With rVV10, we obtain for a nanosheet of ZrPt2Se4Te2 (Cm) (layer count 1) an energy of cleavage of 0.47 J/m^2.
With PBEsol+D3, we obtain for the (010) face of Cs2SrSn2Se4 (C2/m) (8.5 Å thick film) (remark: doubtful: the cells may differ in a second way, such as a distortion that only some of them made, so their differences needn't come from the stated change) an electron affinity of 2.87 eV.
With PET-MAD-S 1.6 (machine-learned potential), we obtain for Mg2In3 (R-3m) a bulk elastic modulus of 41 GPa.
With HSE, we obtain for the (001) face of NbGa (I4_1/amd) (9.8 Å thick film) (remark: doubtful) a work function φ of 4.07 eV.
Calculations on the (100) surface of Tl2PtCl5Br (I4mm) (6.9 Å film) with GGA-PBEsol yield a VBM depth below vacuum of 6.75 eV.
With optPBE-vdW, we obtain for In substituting for Al in SrAl2Se4 (Cccm) (1 in 16) (remark: doubtful: it includes the strain energy of another functional's geometry) a substitution energy E_sub of 1.30 eV.
Calculations on a film, in (100) orientation, of Fe7Ni3 (approximately 13 Å thick, {110} in cubic notation, with cobalt replacing the outermost iron) with BLYP yield a mean density of states in a window of roughly ±0.2 eV centred on E_F of 1.028 states/eV per atom, a spin polarization P close to the Fermi level of -48.56 % and a maximum local spin moment of 2.562 Bohr magnetons.
Calculations on an As atom occupying a Si lattice site (AsSi) in Co3Si (P6_3/mmc) (1/6 substitution) with r2SCAN-L yield a mean density of states in a window of roughly ±0.4 eV centred on E_F of 1.250 states/eV per atom.
With r2SCAN+SOC, we obtain for substitutional Pt (Pt_{V}) in V (Im-3m) (with 12.5% platinum) a mean density of states in a window of roughly ±0.4 eV centred on E_F of 1.092 states/eV per atom.
Calculations on a Cr atom occupying a Mo lattice site (CrMo) (site 1 of 3) in TaW3Mo3N7 (Cm) (1/9 substitution) with r²SCAN yield a cell length a of 7.549 Å, a lattice constant b of 2.872 Å, a unit-cell edge length c of 13.17 Å, an average of the 6 shortest interatomic distances from the doping site of 2.214 Å and an atomic volume change ΔΩ/Ω_0 of -0.355 %.
With LAK, we obtain for D03-ordered Fe3Al a mean density of states in a window of roughly ±0.4 eV centred on E_F of 0.700 states/eV per atom, a spin polarization P close to the Fermi level of -58.05 % and a maximum local spin moment of 2.896 Bohr magnetons. Experiment gives it an ordered moment of 1.46 μB (D03, for Fe, 298 K, A site, neutron diffraction).
With r²SCAN, we obtain for the (100) face of Ba2SnBi2 (P4/mbm) (12.6 Å thick film) (remark: doubtful) a mean density of states in a window of roughly ±0.2 eV centred on E_F of 0.294 states/eV per atom.
Calculations on a neutral In vacancy (VIn) in IrCuIn4 (Fmmm) (vs. pure elements, 24 atoms/cell) with GGA-PBEsol yield a formation enthalpy of 1.08 eV.
Calculations on BaIn2Te4 (P4/nbm) with HSE yield a cell length a of 8.663 Å, a unit-cell edge length c of 7.174 Å, a ρ_calc of 5.412 g cm⁻³, a mean nearest-neighbour (NN) spacing of 2.928 Å and a shortest interatomic distance of 2.805 Å.
With SG4, we obtain for substitutional Re in α-elemental tin (Fd-3m, #227) (1 in 32) (remark: doubtful: it includes the strain energy of another functional's geometry) a substitution energy E_sub of 4.00 eV.
With HISS, we obtain for a neutral vanadium vacancy (Vac_{V}) in V2RhC (P6_3/mmc) (32-atom host supercell) a mean density of states in a window of roughly ±0.4 eV centred on E_F of 0.523 states/eV per atom.